Crystal  Space group  Theory  Root-mean-square displacement of O along one axis at 298 K by HSE06 [Å]  Mean frequency of O's phonons by HSE06 [cm⁻¹]
BaMg$_2$O$_3$  Immm  harmonic phonons in HSE06 (as a correction to r2SCAN's)  0.08  381
stishovite (silicon dioxide)  P4$_2$/mnm  harmonic phonons in HSE06 (as a correction to r2SCAN's)  0.052  623
MnO$_6$Sr$_2$Ta  C2/m  harmonic phonons in HSE06 (with PBEsol+U's Born charges)  0.094  410
BaY2O4  Pnma  harmonic phonons in HSE06 (as a correction to r2SCAN's)  0.082  359
Mg4ZnO5  C2/m  harmonic phonons in HSE06 (as a correction to r2SCAN's)  0.065  435
MgHfO3  R3c  harmonic phonons in HSE06 (as a correction to r2SCAN's)  0.071  450
Ca$_2$O$_8$V$_3$  C2/m  harmonic phonons in HSE06 (with PBEsol+U's Born charges)  0.082  448
Ca$_2$MnO$_6$Ti  P2$_1$/c  harmonic phonons in HSE06 (as a correction to r2SCAN's, with PBEsol+U's Born charges)  0.074  430